Relaxed structures from a DFT study of these cases:
- a C dangling bond (backed by three C) with added H near the interface of SiO2 on diamond(111)
- a C dangling bond (backed by three C) near the interface of SiO2 on diamond(111)

They can include metastable forms and reference structures, such as a clean host or a free molecule. Learned potentials proposed many of the starting structures, and made any amorphous part.

A periodic cell (C200H5O66Si24, net moment 1 μB), relaxed in r2SCAN:
295
Lattice="10.0686 0 0 1.2586 10.8996 0 0.5318 0.5294 20.6019" pbc="T T T"
C 0.136 0.121 0.694
C 2.666 0.117 0.71
C 5.168 0.102 0.662
C 7.689 0.115 0.687
C 1.391 2.306 0.71
C 3.912 2.3 0.679
C 6.428 2.292 0.686
C 8.964 2.297 0.733
C 2.64 4.492 0.724
C 5.167 4.482 0.694
C 7.697 4.468 0.694
C 10.202 4.472 0.749
C 1.377 6.647 0.676
C 8.932 6.632 0.729
C 3.897 6.672 0.712
C 6.424 6.665 0.703
C 2.66 8.842 0.676
C 5.168 8.834 0.723
C 7.677 8.824 0.701
C 10.198 8.83 0.672
C 2.656 1.571 1.213
C 5.168 1.565 1.172
C 7.69 1.565 1.217
C 10.211 1.57 1.224
C 6.425 3.749 1.202
C 1.385 3.756 1.248
C 3.911 3.755 1.211
C 8.953 3.751 1.247
C 2.64 5.938 1.205
C 5.164 5.933 1.23
C 7.677 5.921 1.21
C 10.199 5.918 1.238
C 1.393 8.109 1.177
C 3.911 8.114 1.213
C 6.42 8.111 1.222
C 8.938 8.103 1.21
C 2.654 10.291 1.225
C 5.175 10.283 1.211
C 7.685 10.286 1.214
C 10.203 10.286 1.187
C 5.167 1.567 2.742
C 1.392 8.109 2.74
C 3.904 8.103 2.745
C 10.203 10.286 2.743
C 2.655 1.573 2.762
C 7.685 1.567 2.757
C 10.21 1.569 2.766
C 1.394 3.749 2.778
C 6.425 3.748 2.755
C 8.942 3.749 2.776
C 3.911 3.751 2.758
C 2.643 5.933 2.754
C 5.167 5.928 2.762
C 7.68 5.924 2.758
C 10.203 5.932 2.769
C 6.429 8.107 2.758
C 8.944 8.11 2.754
C 2.653 10.286 2.758
C 5.174 10.291 2.753
C 7.685 10.29 2.755
C 1.397 0.844 3.28
C 3.911 0.845 3.272
C 6.425 0.844 3.267
C 8.946 0.841 3.268
C 2.653 3.025 3.283
C 5.166 3.021 3.268
C 7.683 3.021 3.277
C 10.205 3.022 3.289
C 1.391 5.205 3.283
C 3.906 5.204 3.27
C 6.424 5.2 3.273
C 8.941 5.204 3.28
C 2.647 7.381 3.263
C 5.167 7.38 3.267
C 7.685 7.382 3.269
C 10.203 7.386 3.268
C 3.912 9.546 3.25
C 1.391 9.561 3.26
C 6.429 9.563 3.27
C 8.945 9.564 3.266
C 1.399 0.837 4.825
C 3.907 0.839 4.824
C 6.424 0.847 4.812
C 8.945 0.843 4.811
C 2.653 3.03 4.828
C 5.164 3.023 4.82
C 7.683 3.023 4.818
C 10.206 3.024 4.828
C 1.392 5.209 4.82
C 3.908 5.207 4.814
C 6.427 5.202 4.813
C 8.942 5.208 4.816
C 2.646 7.377 4.804
C 5.172 7.376 4.805
C 7.688 7.385 4.809
C 10.203 7.389 4.811
C 3.912 9.53 4.769
C 1.391 9.56 4.803
C 6.43 9.563 4.807
C 8.946 9.568 4.809
C 6.423 2.299 5.333
C 8.944 2.296 5.333
C 2.651 4.489 5.338
C 5.166 4.483 5.33
C 7.684 4.479 5.327
C 10.201 4.485 5.333
C 1.39 6.659 5.329
C 3.908 6.656 5.324
C 6.43 6.656 5.323
C 8.944 6.663 5.325
C 2.643 8.82 5.31
C 5.177 8.82 5.311
C 7.688 8.842 5.321
C 10.204 8.841 5.324
C 1.394 11.017 5.323
C 3.911 10.958 5.288
C 6.426 11.02 5.326
C 8.943 11.021 5.326
C 1.404 2.305 5.351
C 3.898 2.307 5.352
C 3.911 10.701 6.746
C 6.42 2.304 6.877
C 8.945 2.302 6.874
C 1.381 2.38 6.902
C 3.917 2.382 6.911
C 2.651 4.514 6.886
C 5.179 4.51 6.876
C 7.686 4.484 6.865
C 10.189 4.512 6.872
C 1.385 6.662 6.874
C 3.912 6.66 6.87
C 6.441 6.661 6.866
C 8.942 6.672 6.865
C 2.628 8.797 6.858
C 5.196 8.797 6.856
C 7.689 8.849 6.862
C 10.205 8.844 6.868
C 6.414 11.023 6.863
C 8.943 11.026 6.872
C 11.474 11.02 6.859
H 2.652 0.852 7.159
C 5.152 1.588 7.401
C 7.681 1.577 7.396
C 10.215 1.585 7.394
C 1.368 3.817 7.395
C 3.93 3.818 7.411
C 6.427 3.765 7.382
C 8.941 3.761 7.376
C 5.182 5.947 7.384
C 7.686 5.938 7.379
C 2.648 5.951 7.4
C 10.195 5.952 7.383
C 1.386 8.098 7.388
C 3.91 8.098 7.367
C 6.449 8.105 7.374
C 8.944 8.124 7.373
C 2.638 10.231 7.355
C 5.183 10.23 7.354
C 7.679 10.305 7.385
C 10.207 10.301 7.381
C 2.645 1.927 7.538
C 5.159 1.593 8.942
C 10.2 1.591 8.933
C 1.381 3.795 8.944
C 6.43 3.77 8.917
C 8.941 3.775 8.905
C 7.694 5.943 8.922
C 5.184 5.955 8.93
C 10.193 5.951 8.925
C 1.4 8.121 8.948
C 3.915 8.134 8.895
C 6.441 8.131 8.92
C 8.946 8.127 8.907
C 2.667 10.3 8.899
C 5.15 10.302 8.895
C 7.68 10.31 8.936
C 10.204 10.305 8.922
C 7.681 1.584 8.951
C 2.643 1.663 9.008
C 3.915 3.795 8.983
C 2.648 5.957 8.964
C 3.887 0.872 9.434
C 7.698 3.044 9.431
C 10.185 3.051 9.428
C 6.443 5.226 9.448
C 8.942 5.22 9.411
C 5.189 7.423 9.396
C 7.692 7.392 9.44
C 10.206 7.394 9.443
C 1.404 9.575 9.436
C 3.911 9.578 9.395
C 6.414 9.586 9.445
C 8.943 9.583 9.429
C 1.392 0.868 9.45
C 6.418 0.863 9.469
C 8.938 0.86 9.45
C 5.167 3.049 9.457
C 2.646 3.085 9.543
C 1.372 5.241 9.469
C 3.921 5.242 9.472
C 2.668 7.415 9.465
H 8.939 5.213 10.496
H 3.912 9.574 10.479
O 3.827 0.831 10.84
O 7.749 3.062 10.835
O 10.131 3.061 10.828
O 5.235 7.493 10.775
O 8.943 9.589 10.841
O 1.401 0.819 10.879
O 6.402 0.863 10.898
O 8.918 0.854 10.857
O 5.164 3.036 10.873
O 6.492 5.223 10.882
O 1.307 5.258 10.895
O 3.941 5.261 10.896
O 7.71 7.347 10.859
O 10.211 7.354 10.855
O 2.718 7.478 10.898
O 1.441 9.548 10.851
O 6.368 9.582 10.875
O 2.632 3.105 10.961
Si 6.467 3.729 11.509
Si 4.032 6.754 11.499
Si 8.964 8.126 11.5
Si 11.426 11.007 11.528
Si 6.356 11.056 11.546
Si 1.296 3.781 11.55
O 4.454 6.848 13.027
O 6.552 3.601 13.092
O 1.018 3.69 13.111
O 9.021 8.271 13.083
O 11.334 10.933 13.119
O 6.188 11.096 13.147
O 7.167 6.788 14.088
Si 5.542 6.575 14.192
Si 5.827 3.635 14.537
Si 8.477 7.706 14.486
Si 4.902 0.788 14.669
O 4.761 2.416 14.655
Si 0.806 3.342 14.665
O 5.136 5.081 14.67
Si 11.501 11.146 14.713
O 0.737 1.75 14.938
O 9.479 3.927 15.24
O 9.736 6.929 15.182
O 6.362 0.56 15.292
O 2.088 4.052 15.345
O 5.13 7.639 15.304
O 2.564 10.141 15.281
O 8.169 8.939 15.504
O 10.122 10.821 15.503
O 5.031 10.957 15.587
O 6.94 3.625 15.694
Si 8.626 10.427 15.995
Si 8.314 4.131 16.345
Si 3.763 10.271 16.357
O 3.187 6.286 16.511
Si 2.359 4.908 16.682
Si 9.836 6.465 16.742
Si 4.407 7.333 16.696
O 8.402 5.679 16.894
O 3.982 8.836 17.096
O 10.954 5.369 17.176
O 10.255 7.767 17.642
O 8.427 10.607 17.596
O 3.275 11.154 17.631
O 8.452 3.243 17.68
O 3.101 3.853 17.666
O 5.51 6.645 17.665
Si 8.287 3.483 19.247
Si 3.178 3.609 19.245
Si 5.671 6.518 19.247
Si 10.629 7.857 19.218
Si 8.259 10.767 19.185
Si 3.206 10.891 19.216
O 5.686 0.572 19.832
O 1.867 7.13 19.842
O 10.712 9.347 19.838
O 3.239 9.391 19.848
O 3.244 0.643 19.905
O 8.233 0.645 19.872
O 0.663 0.667 19.89
O 4.449 2.845 19.86
O 6.965 2.811 19.874
O 9.564 2.837 19.944
O 1.897 2.877 19.89
O 5.694 5.028 19.865
O 8.279 4.984 19.867
O 3.125 5.062 19.924
O 9.432 7.092 19.939
O 6.944 7.247 19.888
O 4.418 7.26 19.912
O 8.18 9.319 19.889
H 5.703 9.364 20.24
H 10.733 4.996 20.266

A periodic cell (C200H5O66Si24, net moment 1 μB), relaxed in r2SCAN:
295
Lattice="10.0686 0 0 1.2586 10.8996 0 0.5318 0.5294 20.6019" pbc="T T T"
C 0.135 0.125 0.675
C 2.669 0.121 0.692
C 5.169 0.109 0.661
C 7.688 0.122 0.684
C 1.392 2.315 0.683
C 3.918 2.309 0.658
C 6.428 2.301 0.676
C 8.961 2.307 0.71
C 2.643 4.506 0.703
C 5.171 4.496 0.68
C 7.692 4.48 0.675
C 10.199 4.489 0.726
C 8.931 6.644 0.727
C 1.376 6.659 0.673
C 3.9 6.686 0.715
C 6.424 6.678 0.705
C 2.66 8.848 0.666
C 5.169 8.843 0.727
C 7.676 8.832 0.707
C 10.196 8.838 0.671
C 2.66 1.578 1.184
C 5.17 1.573 1.162
C 7.689 1.574 1.206
C 10.206 1.577 1.194
C 1.385 3.771 1.217
C 3.92 3.77 1.186
C 6.426 3.76 1.191
C 8.944 3.767 1.218
C 5.165 5.946 1.23
C 7.676 5.931 1.206
C 10.198 5.929 1.233
C 2.642 5.951 1.2
C 1.393 8.118 1.176
C 3.911 8.129 1.219
C 6.419 8.121 1.229
C 8.937 8.112 1.213
C 2.654 10.29 1.203
C 5.175 10.291 1.208
C 7.685 10.294 1.216
C 10.202 10.293 1.181
C 2.661 1.578 2.723
C 5.169 1.577 2.732
C 7.684 1.576 2.749
C 10.202 1.574 2.727
C 1.394 3.766 2.74
C 3.922 3.767 2.723
C 6.426 3.758 2.747
C 8.929 3.765 2.74
C 1.392 8.118 2.742
C 2.653 10.286 2.73
C 10.202 10.293 2.739
C 2.644 5.946 2.752
C 5.166 5.941 2.765
C 7.678 5.933 2.758
C 10.203 5.941 2.765
C 3.905 8.123 2.76
C 6.427 8.118 2.765
C 8.944 8.118 2.757
C 5.174 10.303 2.753
C 7.685 10.299 2.756
C 1.395 0.826 3.217
C 2.676 3.047 3.22
C 10.179 3.045 3.225
C 8.944 0.849 3.255
C 3.913 0.855 3.258
C 6.426 0.853 3.263
C 5.168 3.031 3.255
C 7.682 3.031 3.266
C 1.392 5.215 3.273
C 3.906 5.214 3.264
C 6.423 5.209 3.274
C 8.941 5.212 3.273
C 2.648 7.396 3.27
C 5.165 7.395 3.277
C 7.683 7.39 3.273
C 10.204 7.393 3.27
C 1.392 9.57 3.257
C 3.911 9.575 3.269
C 6.427 9.574 3.274
C 8.945 9.572 3.267
C 1.394 0.842 4.738
C 2.663 3.039 4.743
C 10.192 3.036 4.744
C 3.908 0.858 4.812
C 6.425 0.854 4.812
C 8.946 0.852 4.807
C 5.162 3.029 4.814
C 7.686 3.029 4.815
C 1.394 5.21 4.817
C 3.902 5.208 4.814
C 6.424 5.208 4.816
C 8.946 5.208 4.817
C 2.648 7.394 4.815
C 5.165 7.393 4.817
C 7.687 7.39 4.815
C 10.206 7.394 4.816
C 1.394 9.578 4.809
C 3.908 9.581 4.816
C 6.427 9.576 4.815
C 8.947 9.574 4.813
C 1.393 2.305 4.979
C 0.138 0.141 5.32
C 2.646 0.145 5.325
C 3.894 2.304 5.33
C 6.424 2.303 5.331
C 8.956 2.299 5.324
C 2.641 4.475 5.33
C 5.161 4.481 5.33
C 7.685 4.482 5.329
C 10.213 4.474 5.325
C 1.394 6.666 5.334
C 3.904 6.662 5.33
C 6.425 6.666 5.329
C 8.947 6.663 5.329
C 7.687 8.848 5.326
C 10.207 8.849 5.33
C 2.648 8.851 5.328
C 5.167 8.851 5.329
C 6.425 11.03 5.329
C 8.945 11.027 5.328
H 1.399 2.297 6.114
C 3.891 2.31 6.902
C 6.423 2.303 6.881
C 8.954 2.305 6.888
C 2.646 4.473 6.896
C 5.162 4.483 6.877
C 7.685 4.484 6.869
C 10.207 4.472 6.883
C 1.395 6.663 6.881
C 3.906 6.662 6.876
C 6.428 6.667 6.869
C 8.948 6.662 6.87
C 2.65 8.85 6.872
C 7.688 8.85 6.867
C 10.208 8.848 6.876
C 5.168 8.851 6.869
C 3.898 11.041 6.891
C 6.423 11.03 6.876
C 8.945 11.028 6.878
C 11.47 11.038 6.885
C 1.39 2.305 7.247
C 5.159 1.58 7.403
C 7.685 1.575 7.403
C 3.902 3.76 7.414
C 6.424 3.759 7.383
C 8.944 3.755 7.386
C 2.647 5.937 7.406
C 5.169 5.936 7.386
C 7.683 5.939 7.382
C 10.209 5.934 7.391
C 1.398 8.118 7.398
C 3.906 8.12 7.376
C 6.434 8.127 7.382
C 8.947 8.118 7.378
C 2.647 10.305 7.396
C 5.166 10.306 7.389
C 7.682 10.303 7.392
C 10.206 10.303 7.393
C 2.655 1.575 7.497
C 10.188 1.57 7.482
C 1.391 3.774 7.476
C 6.426 3.761 8.919
C 8.939 3.767 8.922
C 5.178 5.942 8.93
C 7.691 5.936 8.923
C 10.198 5.936 8.939
C 3.914 8.131 8.903
C 6.438 8.125 8.926
C 8.946 8.115 8.91
C 2.655 10.292 8.942
C 5.16 10.295 8.932
C 7.681 10.301 8.944
C 10.199 10.295 8.943
C 2.664 1.567 9.036
C 5.16 1.58 8.958
C 7.679 1.577 8.967
C 10.171 1.565 9.012
C 1.387 3.792 8.996
C 3.906 3.764 8.98
C 2.649 5.945 8.973
C 1.4 8.114 8.958
C 7.693 3.037 9.439
C 6.438 5.217 9.448
C 8.94 5.213 9.419
C 5.185 7.412 9.398
C 7.69 7.381 9.441
C 10.206 7.382 9.447
C 3.911 9.568 9.418
C 8.94 9.57 9.436
C 1.386 0.835 9.517
C 3.9 0.841 9.496
C 8.922 0.845 9.503
C 6.418 0.854 9.479
C 2.649 3.041 9.528
C 5.164 3.034 9.461
C 10.175 3.042 9.475
C 1.38 5.232 9.508
C 3.916 5.221 9.471
C 2.669 7.406 9.471
C 1.397 9.561 9.459
C 6.419 9.571 9.46
H 8.932 5.21 10.504
H 3.915 9.553 10.502
O 7.742 3.057 10.842
O 5.233 7.477 10.778
O 8.938 9.571 10.847
O 1.394 0.795 10.943
O 3.846 0.808 10.9
O 8.894 0.83 10.911
O 6.408 0.852 10.907
O 5.16 3.028 10.876
O 2.631 3.051 10.947
O 10.118 3.07 10.872
O 1.327 5.249 10.936
O 3.938 5.239 10.896
O 6.486 5.218 10.88
O 7.709 7.331 10.86
O 10.21 7.338 10.859
O 2.72 7.466 10.903
O 1.427 9.529 10.876
O 6.382 9.559 10.891
Si 6.46 3.726 11.511
Si 4.031 6.733 11.501
Si 8.961 8.108 11.503
Si 1.319 3.757 11.565
Si 6.385 11.026 11.575
Si 11.408 10.981 11.569
O 4.456 6.822 13.028
O 1.065 3.648 13.125
O 6.543 3.613 13.094
O 9.016 8.26 13.084
O 11.312 10.904 13.158
O 6.237 11.059 13.176
O 7.167 6.777 14.097
Si 5.541 6.566 14.198
Si 5.826 3.633 14.541
Si 8.475 7.701 14.49
Si 4.929 0.78 14.685
O 4.771 2.406 14.654
Si 0.822 3.324 14.677
O 5.132 5.076 14.691
Si 11.511 11.128 14.743
O 0.743 1.734 14.965
O 9.492 3.921 15.232
O 9.741 6.932 15.182
O 6.39 0.573 15.313
O 5.126 7.644 15.296
O 2.59 10.126 15.281
O 2.098 4.05 15.35
O 8.165 8.938 15.502
O 10.143 10.797 15.547
O 5.056 10.951 15.599
O 6.95 3.623 15.685
Si 8.636 10.417 16.009
Si 8.324 4.129 16.333
Si 3.783 10.269 16.36
O 3.187 6.3 16.509
Si 2.368 4.917 16.678
Si 9.842 6.465 16.741
Si 4.413 7.339 16.694
O 8.409 5.676 16.886
O 4.004 8.841 17.108
O 10.962 5.372 17.175
O 10.256 7.77 17.64
O 8.421 10.589 17.606
O 3.277 11.158 17.621
O 8.452 3.24 17.667
O 3.124 3.864 17.652
O 5.518 6.653 17.661
Si 8.281 3.494 19.231
Si 3.187 3.621 19.228
Si 5.675 6.535 19.244
Si 10.628 7.864 19.215
Si 8.257 10.768 19.19
Si 3.207 10.89 19.204
O 5.686 0.577 19.831
O 4.457 2.852 19.84
O 8.27 4.997 19.846
O 1.867 7.14 19.84
O 3.239 9.39 19.838
O 10.709 9.353 19.837
O 3.249 0.641 19.888
O 0.662 0.668 19.872
O 8.231 0.65 19.869
O 6.964 2.819 19.864
O 9.559 2.846 19.922
O 1.901 2.887 19.864
O 5.701 5.044 19.853
O 3.134 5.077 19.903
O 9.43 7.103 19.938
O 4.423 7.276 19.915
O 6.944 7.263 19.891
O 8.179 9.324 19.897
H 10.727 5.025 20.244
H 5.704 9.368 20.243

A periodic cell (C200H5O66Si24, charge +1), relaxed in r2SCAN:
295
Lattice="10.0686 0 0 1.2586 10.8996 0 0.5318 0.5294 20.6019" pbc="T T T"
C 0.137 0.124 0.692
C 2.667 0.12 0.706
C 5.17 0.108 0.66
C 7.689 0.12 0.685
C 1.393 2.314 0.708
C 3.914 2.308 0.677
C 6.43 2.3 0.681
C 8.964 2.305 0.732
C 2.641 4.5 0.724
C 5.169 4.491 0.694
C 7.697 4.475 0.692
C 10.202 4.48 0.749
C 8.932 6.639 0.729
C 1.377 6.652 0.674
C 3.9 6.679 0.716
C 6.425 6.672 0.705
C 2.661 8.844 0.671
C 5.169 8.84 0.726
C 7.676 8.83 0.702
C 10.197 8.834 0.669
C 2.656 1.578 1.211
C 5.17 1.572 1.169
C 7.69 1.572 1.215
C 10.211 1.577 1.223
C 1.386 3.765 1.246
C 3.911 3.763 1.212
C 6.427 3.757 1.201
C 8.954 3.76 1.247
C 2.642 5.946 1.208
C 5.165 5.941 1.234
C 7.677 5.928 1.211
C 10.199 5.924 1.239
C 1.393 8.111 1.175
C 3.913 8.123 1.219
C 6.42 8.118 1.226
C 8.937 8.109 1.211
C 2.655 10.289 1.217
C 5.176 10.289 1.211
C 7.686 10.292 1.215
C 10.203 10.29 1.185
C 5.17 1.576 2.736
C 1.391 8.108 2.736
C 2.654 10.269 2.74
C 10.201 10.287 2.74
C 2.659 1.578 2.758
C 7.685 1.574 2.754
C 10.205 1.575 2.767
C 1.395 3.762 2.775
C 3.913 3.759 2.757
C 6.426 3.757 2.753
C 8.941 3.76 2.775
C 2.645 5.943 2.756
C 5.168 5.937 2.766
C 7.679 5.932 2.759
C 10.202 5.94 2.769
C 3.908 8.113 2.756
C 6.429 8.115 2.762
C 8.942 8.116 2.755
C 5.176 10.298 2.753
C 7.685 10.297 2.755
C 1.396 0.832 3.248
C 8.944 0.845 3.264
C 3.916 0.852 3.266
C 6.426 0.851 3.265
C 2.65 3.035 3.279
C 5.168 3.029 3.265
C 7.684 3.029 3.276
C 10.207 3.038 3.287
C 1.392 5.219 3.284
C 3.907 5.214 3.273
C 6.424 5.208 3.276
C 8.94 5.215 3.282
C 2.649 7.391 3.269
C 5.169 7.39 3.276
C 7.683 7.39 3.273
C 10.201 7.39 3.27
C 1.386 9.552 3.254
C 3.918 9.559 3.266
C 6.429 9.571 3.273
C 8.944 9.569 3.266
C 1.404 0.609 4.718
C 8.947 0.844 4.802
C 3.912 0.854 4.808
C 6.426 0.855 4.81
C 5.168 3.032 4.814
C 7.683 3.031 4.816
C 2.669 3.064 4.824
C 10.187 3.084 4.827
C 1.393 5.233 4.823
C 3.914 5.223 4.817
C 6.426 5.211 4.816
C 8.933 5.229 4.819
C 2.651 7.388 4.814
C 5.173 7.388 4.816
C 7.684 7.396 4.814
C 10.198 7.39 4.815
C 1.377 9.524 4.8
C 3.924 9.537 4.808
C 6.43 9.575 4.812
C 8.944 9.572 4.811
C 3.908 2.309 5.342
C 6.426 2.305 5.333
C 8.947 2.306 5.337
C 2.66 4.522 5.345
C 5.166 4.487 5.331
C 7.682 4.489 5.331
C 10.19 4.531 5.34
C 1.393 6.676 5.336
C 3.912 6.668 5.332
C 6.428 6.667 5.33
C 8.938 6.674 5.331
C 2.651 8.829 5.326
C 5.179 8.836 5.327
C 10.194 8.831 5.329
C 7.685 8.851 5.327
C 3.93 10.986 5.319
C 6.429 11.029 5.329
C 8.943 11.026 5.328
C 11.436 10.956 5.31
H 1.16 1.457 5.427
C 1.396 2.562 5.415
C 3.91 2.318 6.887
C 6.425 2.311 6.876
C 8.939 2.313 6.875
C 1.395 2.373 6.926
C 2.658 4.513 6.893
C 5.167 4.493 6.875
C 7.682 4.495 6.867
C 10.196 4.514 6.881
C 1.395 6.678 6.882
C 3.912 6.674 6.877
C 6.429 6.674 6.871
C 8.942 6.677 6.872
C 2.651 8.847 6.867
C 10.205 8.848 6.874
C 5.172 8.853 6.866
C 7.687 8.857 6.868
C 3.902 11.034 6.867
C 6.426 11.036 6.87
C 8.943 11.032 6.874
C 11.466 11.023 6.863
C 2.648 1.6 7.398
C 5.167 1.587 7.396
C 7.68 1.583 7.397
C 10.199 1.595 7.386
C 1.393 3.813 7.421
C 3.909 3.775 7.407
C 6.425 3.767 7.383
C 8.939 3.771 7.38
C 5.173 5.945 7.388
C 7.681 5.95 7.385
C 2.653 5.96 7.409
C 10.203 5.959 7.395
C 1.398 8.126 7.399
C 3.91 8.127 7.376
C 6.435 8.133 7.384
C 8.944 8.128 7.381
C 2.648 10.304 7.38
C 5.17 10.31 7.378
C 7.682 10.309 7.391
C 10.202 10.304 7.385
C 5.161 1.59 8.941
C 10.198 1.589 8.932
C 1.388 3.787 8.941
C 6.427 3.77 8.916
C 8.94 3.778 8.908
C 7.692 5.946 8.926
C 5.179 5.951 8.931
C 10.197 5.95 8.935
C 3.915 8.142 8.903
C 6.438 8.136 8.928
C 8.946 8.127 8.913
C 2.657 10.303 8.918
C 5.158 10.307 8.912
C 7.682 10.311 8.941
C 10.203 10.306 8.928
C 2.641 1.592 8.955
C 7.681 1.587 8.953
C 3.907 3.774 8.965
C 2.651 5.958 8.968
C 1.401 8.125 8.958
C 3.891 0.859 9.444
C 7.696 3.046 9.435
C 10.185 3.049 9.428
C 8.942 5.222 9.416
C 5.186 7.423 9.401
C 7.691 7.394 9.447
C 1.4 9.575 9.448
C 3.911 9.583 9.405
C 8.942 9.583 9.435
C 1.388 0.854 9.459
C 6.418 0.863 9.474
C 8.936 0.861 9.453
C 5.164 3.043 9.454
C 2.643 3.05 9.48
C 1.38 5.235 9.478
C 3.916 5.231 9.468
C 6.439 5.226 9.45
C 2.67 7.417 9.474
C 10.207 7.394 9.451
C 6.416 9.586 9.456
H 8.938 5.211 10.501
H 3.912 9.579 10.489
O 3.828 0.836 10.844
O 7.746 3.066 10.834
O 10.131 3.061 10.822
O 5.232 7.486 10.779
O 8.945 9.589 10.843
O 1.397 0.821 10.881
O 6.402 0.865 10.897
O 8.919 0.857 10.855
O 5.16 3.037 10.865
O 2.628 3.05 10.893
O 1.325 5.237 10.9
O 3.935 5.245 10.889
O 6.487 5.224 10.879
O 7.71 7.349 10.862
O 10.212 7.35 10.86
O 2.721 7.471 10.903
O 1.438 9.55 10.86
O 6.368 9.584 10.882
Si 1.322 3.747 11.538
Si 6.461 3.73 11.512
Si 4.033 6.737 11.505
Si 8.965 8.126 11.509
Si 11.423 11.01 11.54
Si 6.356 11.06 11.556
O 4.462 6.812 13.029
O 1.071 3.637 13.098
O 6.538 3.607 13.091
O 9.022 8.278 13.087
O 11.332 10.943 13.126
O 6.187 11.103 13.151
O 7.174 6.788 14.089
Si 5.551 6.569 14.202
Si 5.834 3.631 14.549
Si 8.481 7.707 14.491
Si 4.903 0.791 14.677
O 4.763 2.418 14.664
Si 0.831 3.329 14.662
O 5.154 5.08 14.704
Si 11.506 11.143 14.724
O 0.754 1.742 14.954
O 9.501 3.924 15.223
O 9.747 6.932 15.177
O 6.365 0.558 15.293
O 2.106 4.056 15.336
O 5.131 7.647 15.298
O 2.566 10.13 15.282
O 8.172 8.936 15.511
O 10.125 10.822 15.51
O 5.031 10.959 15.59
O 6.966 3.602 15.685
Si 8.629 10.427 15.995
Si 8.336 4.123 16.331
Si 3.765 10.27 16.355
O 3.193 6.292 16.513
Si 2.368 4.913 16.674
Si 9.844 6.463 16.734
Si 4.412 7.34 16.692
O 8.412 5.672 16.881
O 3.991 8.84 17.103
O 10.963 5.369 17.171
O 10.257 7.765 17.642
O 8.427 10.609 17.598
O 3.272 11.156 17.629
O 8.472 3.245 17.677
O 3.106 3.858 17.666
O 5.514 6.653 17.666
Si 8.292 3.49 19.239
Si 3.18 3.618 19.24
Si 5.672 6.527 19.245
Si 10.629 7.859 19.213
Si 8.259 10.771 19.182
Si 3.206 10.893 19.209
O 5.687 0.578 19.835
O 1.867 7.133 19.846
O 10.713 9.349 19.839
O 3.241 9.394 19.849
O 3.243 0.647 19.906
O 8.233 0.65 19.875
O 0.666 0.672 19.893
O 6.97 2.819 19.872
O 9.566 2.843 19.948
O 1.899 2.885 19.894
O 4.448 2.851 19.863
O 5.694 5.037 19.87
O 8.282 4.989 19.869
O 3.127 5.069 19.927
O 9.432 7.098 19.943
O 4.421 7.269 19.92
O 6.944 7.254 19.894
O 8.179 9.325 19.893
H 5.703 9.368 20.243
H 10.733 5.004 20.266
